DFT results

zinc-blende ZnS in #216, Sn<sub>Zn</sub> center, net charge +2 e
functional: r2SCAN meta-GGA
mean QTAIM charge q(S) of 4 atoms 2.4 Å from the centre of the defect: -0.87 e
mean QTAIM charge q(Zn) of 11 atoms 3.9 Å from the centre of the defect: 0.94 e

amorphous oxide with a metal composition of In:Ga:Zn = 2:1:3, In atom (bonded to 6 O; to 5 O without the defect; 3.34 Å from the defect) at interstitial H (charge -1; as H on metal; nearest metals Ga at 1.6 Å, Zn at 1.9 Å, Zn at 3.1 Å, In at 3.2 Å and In at 3.3 Å)
functional: LAK on r2SCAN geometries
remark: such values missed their lab check, which had only other elements; a learned potential made the glass; usually not the lowest form at this charge; includes a lasting rearrangement of the glass
¹¹⁵In quadrupolar coupling constant C_Q: 295 MHz

AlN, Ge<sub>Al</sub>–Ga<sub>Al</sub> complex, spin-1/2 center with charge 0, near-Cs symmetry
functional: r2SCAN on HSE06 geometries
remark: this charge is never the stable one
summed spin population Σρ(Al): 0.17 electrons
summed spin population Σρ(Ga): 0.00 electrons
summed spin population Σρ(Ge): 0.27 electrons
summed spin population Σρ(N): 0.56 electrons

pristine β-Ga<sub>2</sub>O<sub>3</sub>(010), reacted AsH3 (split into AsH2 (on Ga) and H (on O)), coverage = 0.73/nm2
functional: r2SCAN on r2SCAN+rVV10 geometries
remark: the surface is metastable, as it has a lower form; other products may be lower
adsorbate-induced VL shift vs. the surface before adsorption: -0.57 eV